DFT results

1. NHN adsorbed on the Mo(111) surface: RPBE//rev-vdW-DF2 (remark: the same calculation in rev-vdW-DF2 missed its lab check) formation energy relative to NH₃(g) and H₂(g) 1.28 eV
2. isolated slab with 6 metal-atom layers built from bulk ferroelectric Pca21 ZrO₂ in the (001) orientation, polar axis c, with 1 × (O replaced by NH) on each face per 27 Å² cell, faces named by its polarization as cut: r²SCAN on r²SCAN+rVV10 geometries (remark: not checked against measurements; the film left that phase as it relaxed, and what it became depends on the search) surface excess energy per unit area, averaged over the top and bottom surfaces and referenced to the crystal and free NH₃ and H₂O at 0 K 2.131 J/m^2, excess energy over the bulk monoclinic (P21/c) polymorph and free NH₃ and H₂O molecules at 0 K 641.7 meV per cation
3. K-Sn-Bi compound K₂SnBi [Pbcm], r2SCAN structure, axes c < a < b: LAK + Boltzmann transport with a constant mean free path (remark: not checked against measurements; without dispersion, so weakly bound layers or chains may lie too far apart) transverse orbital magnetoresistance ratio averaged over three axes for field times mean free path of 100 T nm 3.3 %, transverse orbital magnetoresistance ratio averaged over three axes for field times mean free path of 1000 T nm 80 %, orbital LMR at B × MFP = 100 T nm (mean of three axes) 0.86 %, orbital LMR at B × MFP = 1000 T nm (mean of three axes) 6.1 %
4. the aqueous equilibrium [MoO4]²⁻ + C4H6O6 ⇌ [MoO2(C4H3O6)(OH)(H2O)]²⁻, ligand, in any protonation state: L-tartrate: ωB97M-V/SMD//B3LYP-D4 with 12 explicit outer waters plus a DLPNO-CCSD(T) correction found without them (remark: not checked against measurements, and ωB97M-V/SMD's mean absolute error on binding constants is 1.8 log units) log K at 25 °C 7.8
5. amorphous multicomponent oxide with In, Ga and Zn cations in a mole ratio of 1:1:2, O atom (bonded to 2 In and 1 Zn; to 2 In and 2 Zn without the defect; 2.60 Å from the defect) at interstitial H (charge -1; as a hydroxyl; nearest metals Zn at 2.3 Å, Zn at 2.4 Å, In at 2.5 Å, Zn at 2.8 Å and Zn at 3.1 Å): LAK on r²SCAN geometries (remark: such values missed their lab check; a learned potential made the glass; metals trap two of the electrons, and in HSE06 such forms are almost never as stable as charge +1; the sign means little, as η is near 1) oxygen-17 quadrupolar coupling C_Q -3.44 MHz
6. the gas-phase dissociative electron attachment e⁻ + SnMe(OMe)3 → Sn(OMe)3⁻ + CH3: PBE0-D3(BJ)//ωB97X-D3(BJ) (remark: not checked against measurements) thermochemical threshold Eth(0 K) -0.22 eV
7. Cu + Y system (two neutral atoms in free space), lowest electronic state found: scalar-relativistic r²SCAN HOMO eigenvalue at an interatomic distance of 0.25 Å -4.46 eV, HOMO eigenvalue at an interatomic distance of 0.3 Å -4.68 eV, HOMO eigenvalue at an interatomic distance of 0.35 Å -5.66 eV, HOMO eigenvalue at an interatomic distance of 0.4 Å -6.18 eV, HOMO eigenvalue at an interatomic distance of 0.45 Å -4.37 eV, HOMO eigenvalue at an interatomic distance of 0.5 Å -3.26 eV
8. SiO₂ (amorphous, 4.1 surface OH per nm²), surface O atom (bonded to 2 Si, and to Hf of the adsorbate; 2.3 Å below the adsorbate-free surface's top heavy atom) beside intact adsorbed Hf(OMe)4, coverage 0.69 per nm²: PBEsol ΔSCF on r²SCAN+rVV10 geometries (remark: its lab check passed, but had no case like this; one small patch, and a learned potential made the glass; the surface is metastable, as it has a lower form) O 1s core-level binding energy (CLBE, from the surface's pre-adsorption vacuum level, aligned to one measured peak) 538.26 eV, O 1s relative binding energy (substrate line set to zero) 0.10 eV
9. He + Ru system (two neutral atoms in free space), lowest electronic state found, classical scattering by the repulsive part of the potential, by centre-of-mass energy: scalar-relativistic CCSD(T) (remark: not checked against measurements) diffusion cross section at 100 eV 1.52 Å², diffusion cross section at 300 eV 0.794 Å², diffusion cross section at 1000 eV 0.331 Å²
10. reaction CoCl(NH₂)(g) + e⁻ → CoCl(g) + NH₂⁺(g) + 2e⁻: PBE0-D3(BJ)//ωB97X-D3(BJ) (remark: not checked against measurements) thermochemical threshold Eth(0 K) 14.47 eV
11. polar Pca2₁ HfO₂ containing Sr on 3.12% of cation sites together with compensating O-site vacancies on 1.56% of O sites, (001) film at -3% biaxial strain, one quasi-random Hf31SrO63 cell, uniform polarization reversal with the polar and spacer layers swapping roles: r²SCAN+rVV10 transition-state cell volume normalized per cation site 32.02 Å³, calculated E_gap (at the transition state) 4.41 eV
12. gas-phase reaction WCl5 + Si(OCH3)(OSiH3)3 → W(OSi(OSiH3)3)Cl4 + CH3Cl, second reactant: a molecular model of a methoxy group; surface modeled: silica: transition-state theory with Eckart tunneling on ωB97M-V//ωB97X-D3(BJ) (remark: not checked against measurements; strong spin-orbit coupling is left out) log10 of the high-pressure-limit rate constant (cm³ molecule⁻¹ s⁻¹) at 100 °C -31.4, log10 of the high-pressure-limit rate constant (cm³ molecule⁻¹ s⁻¹) at 200 °C -28.2, log10 of the high-pressure-limit rate constant (cm³ molecule⁻¹ s⁻¹) at 300 °C -26.0, log10 of the high-pressure-limit rate constant (cm³ molecule⁻¹ s⁻¹) at 400 °C -24.4
13. monolayer α-In₂Se₃, at +2% biaxial strain, in a form with sixfold metals and the middle anion centred (AbCaB), on the polar form's lattice: r²SCAN (remark: not checked against measurements) relative energy with respect to the polar structure 235.76 meV per 5-atom cell
14. the reaction RhCp(CO)2* → Rh(CO)2* + (Cp)* on Rh(111) precovered with 3.8 NH per nm², 1.57 nm² cell: r²SCAN+rVV10//rev-vdW-DF2 (remark: the same calculation in rev-vdW-DF2 missed its lab check on clean surfaces' barriers; DFT didn't follow the whole path; the slab's lower magnetic state isn't used) activation barrier relative to the adsorbed reactant 0.41 eV, transition-state energy referenced to the vapor-phase reactant -2.94 eV
15. amorphous multicomponent oxide with In, Ga and Zn cations in a mole ratio of 3:2:1, O atom (bonded to 2 In, 1 Ga and 1 Zn; 2.60 Å from the defect) at an O vacancy (charge +2; the missing O was bonded to 2 In and 2 Ga; nearest metals In at 2.2 Å, Ga at 2.2 Å, Ga at 2.3 Å, In at 2.4 Å and In at 3.0 Å): r²SCAN (remark: not checked against measurements; a learned potential made the glass; includes a lasting rearrangement of the glass; without the cell's charged background, about 0.2 eV higher per unit of positive charge; with the core hole its sign may differ) initial-state O 1s core-level shift (CLS) from the mean O binding energy in the defect-free film 0.03 eV, initial-state O 1s core-level binding energy shift relative to the same atom in the defect-free structure -0.23 eV
16. gas-phase reaction HfHCl3 → HfHCl2 + Cl: PBE0-D3(BJ) reactant Hf-Cl distance to the leaving group 2.302 Å, Σ(Wiberg-Mayer bond orders) to the leaving ligand 1.09, k_rel (relaxed force constant) of the bond undergoing dissociation 259 N/m, q_Bader(leaving ligand) in the reactant -0.62 e, vertical electronic dissociation energy (unrelaxed fragments) 546 kJ/mol
17. anatase TiO₂ [I4₁/amd], Pt in an interstitial position (Ptᵢ): DD-RSH-CAM (remark: a lower state may be missing; spin-orbit coupling matters here, and is left out; less sure for a partly filled d or f shell; an unsure finite-size correction; the carriers may be the host's own; a charge may not be stable; this method missed its lab check) (+5/+4) level relative to the valence band maximum 0.65 eV, (+5/+4) level's depth below the conduction band minimum 4.01 eV
18. Ga-substituted rutile TiO₂ (16-f.u. supercell, 2 Ga_Ti, 1 oxygen vacancy), lowest arrangement found, stress-free, space group Cm, the ideal rutile cell's axes a ≤ b: r²SCAN+rVV10 (remark: not checked against measurements; functionals disagree on how polar it is; undoped rutile TiO2 comes out much too soft; includes local shifts around the defects) mean polar displacement Δ_Ti along a 0.017 Å, polar displacement parallel to b averaged over titanium sites 0.017 Å, average Ti polar off-centering along c 0.030 Å
19. proton bound to oxygen at the 180-degree domain wall on (100) in polar orthorhombic (Pca21) HfO₂, with the tetragonal pattern kept and the polar layers in register, charge +1, defect at (0.25, 0.75, 0.25) of the non-polar parent's cell, 3-fold O site, one defect per 51 Å² of wall, wall moving with oxygen staying in its cation tetrahedron: r²SCAN on r²SCAN+rVV10 geometries (remark: not checked against measurements; depends on the cell's width) DW migration barrier, defect-free, same wall area 0.321 eV
20. In–N bond cleavage in [In(OH)₃–NH₂]⁻ (a cluster model of InN in alkaline solution) by aqueous OH⁻, 3 further explicit waters, etchant at 1 mol/L, hydrolysis: ωB97M-V/SMD//B3LYP-D4 (remark: this method missed its lab check; the change with temperature is unreliable; continuum solvation is poor at so high a charge; the metal has fewer neighbors than in many solids, so may react far more easily than its film; the metal may hold too few waters; ωB97M-V's barriers on metals are below measured ones) ΔG‡ at 80 °C (maximum rise in G from the reactants or any prior minimum) 22.3 kJ/mol, decadic logarithm of the Eyring–Polanyi rate per bond in s⁻¹ at 80 °C with etchant at 1 mol dm⁻³ 9.6
21. HfO₂ (amorphous, 6.7 surface OH per nm²), C atom (bonded to 3 H and Si; one of 3 alike) of intact adsorbed SiMe3Cl, coverage 0.84 per nm²: r²SCAN on r²SCAN+rVV10 geometries (remark: one small patch, and a learned potential made the glass) ground-state Bader charge of C -0.74 e, net Bader charge of the core-ionized carbon atom, core-hole charge included -1.42 e, change in adsorbate Bader electron population from the ground state to the core-hole state (overestimates electron transfer) 0.06, peak-to-peak variation of the initial-state carbon 1s shift among like atoms 0.27 eV
22. low-density amorphous InGaZnO₄ (5.53 g/cm³), O atom (bonded to 1 In, 1 Ga and 1 Zn; to 1 In, 1 Ga and 2 Zn without the defect; 2.79 Å from the defect) at an O vacancy holding one H (charge -1; as H on metal; the missing O was bonded to 2 In and 1 Ga; nearest metals In at 1.4 Å, In at 2.1 Å, Ga at 2.7 Å, Ga at 3.2 Å and Zn at 3.2 Å): r²SCAN (remark: not checked against measurements; a learned potential made the glass; it may ionize in a larger cell; metals trap two of the electrons, and in HSE06 such forms are almost never as stable as charge +1; without the cell's charged background, about 0.2 eV higher per unit of positive charge; with the core hole its sign may differ) initial-state O 1s core-level shift (CLS) from the mean O binding energy in the defect-free film 0.16 eV, initial-state O 1s core-level binding energy shift relative to the same atom in the defect-free structure 0.01 eV
23. an isolated pair of neutral Fe and Xe atoms, lowest electronic state found, relative to the separate atoms: scalar-relativistic LDA (remark: not checked against measurements) interaction energy ΔE_int at 0.7 Å 657.3 eV, interaction energy ΔE_int at 0.8 Å 407.0 eV, interaction energy ΔE_int at 0.9 Å 254.3 eV, interaction energy ΔE_int at 1 Å 157.8 eV, interaction energy ΔE_int at 1.1 Å 100.3 eV, interaction energy ΔE_int at 1.2 Å 66.43 eV
24. gas-phase reaction Rh(EtCp)(cod) → Rh(EtCp) + cod, cod: 1,5-cyclooctadiene: ωB97M-V//PBE0-D3(BJ) (remark: not checked against measurements; unsure, as CCSD(T) disagrees) reaction enthalpy ΔrH at T = 298 K 340.0 kJ/mol